Computed values

According to r²SCAN, substitutional Sc (for Al) at the Al3Sc/wurtzite-AlN (111)/(000-1) coincidence interface, AlN N-terminated (Al-site antisite (most open site), one antisite atom every 1.16 nm², 4:13 lattice match of surface cells, rotated 13.9°, AlN under 3.2% and 3.2% strain) (remark: not checked against measurements; an idealized interface, with no sites tried inside the AlN) has a bulk-to-segregation-site energy difference for the solute, substitutional in bulk Al3Sc as reference (negative = exothermic segregation) of -1.58 eV.

According to r²SCAN, Co substituting for Al at the Al3Sc(111)/N-terminated WC-type TaN(0001) coincidence interface (solute replacing the most compressed Al atom, one per 0.87 nm², 1:4 surface-cell coincidence, 0° rotation, strain on TaN -1.6% and -1.6%) (remark: not checked against measurements; an idealized interface, with no sites tried inside the TaN) has a bulk-to-segregation-site energy difference for the solute, substitutional in bulk Al3Sc as reference (negative = exothermic segregation) of 0.25 eV.